DFT results

aqueous oxidation of the Si-Si bond of SiH3-SiH3 (a cluster model of silicon) by H2O2 with HCl, 3 additional explicit solvent waters, etchant standard state 1 mol/L, etchant pieces together from the start, non-lowest alternative, single-step oxidation by PBE0-D3(BJ)/SMD//B3LYP-D4 (remark: this method missed its lab check) -> Gibbs energy barrier at 25 °C (largest rise from the reactants or any minimum reached first) 124.0 kJ/mol